Q: What does rev-vdW-DF2 give for BiNS2F6 in Cmmm (+0.75% shear strain between [100] and [010])?
A: The theoretical smallest direct gap is 1.436 eV.

Q: What does M05-2X give for C32H30O8S2 in P-1 (under 1 GPa pressure)?
A: The theoretical smallest direct gap is 3.298 eV.